Computed values

Task: estimate the LDA result for rocksalt MgO with 2 Mg replaced by Be in a supercell of 16 formula units (one quasi-random cell, (111) film clamped to the lattice of TiN, space group P1, pseudocubic axes a ≤ b ≤ c) (remark: the same calculation in PBEsol on the r2SCAN+rVV10 structure missed its lab check).
Answer: optical permittivity along a 3.15, optical permittivity along b 3.15 and optical permittivity along c 3.17

Task: estimate the r2SCAN ΔSCF on r2SCAN+rVV10 geometries result for a surface Si atom (bonded to H, 4 Ni and Si; 0.1 Å above the adsorbate-free surface's top heavy atom; one of 2 alike) beside reacted AlH3(NMe3) (split into C3H11AlN (on Ni and Si) and H (on Si)) on bare NiSi(010), in the setting Pnma, whose b is the shortest axis (coverage 0.89 per nm²) (remark: its lab check passed, but had no case like this; the thin slab distorts; the surface is metastable, as it has a lower form; other products may be lower).
Answer: core-level Si 2p3/2 binding energy (from the Fermi level, calibrated to one measured line) 99.42 eV, core-level Si 2p3/2 binding-energy shift (relative to the substrate's own line) -0.14 eV, initial-state part of the Si 2p3/2 shift (relative to the substrate's own line) -0.27 eV and final-state (screening) part of the Si 2p3/2 shift (relative to the substrate's own line) 0.13 eV